DFT results

Formula & System & Theory & Remark & Pb–N distance to the 3 nearest N neighbors [Å] & Radial force constant k$_{r}$ between Pb and each of its 3 nearest N neighbours [eV/Å²] & d(Pb–N) for the 4th nearest N atom [Å] & k$_{stretch}$(Pb–N) for the 4th nearest N [eV/Å²] \\
\hline
α-GaN & Pb substituting for Ga, net charge +1 e & HSE & from a small supercell, whose images affect the defect strongly & 2.11 & 12.1 & 2.13 & 11.0 \\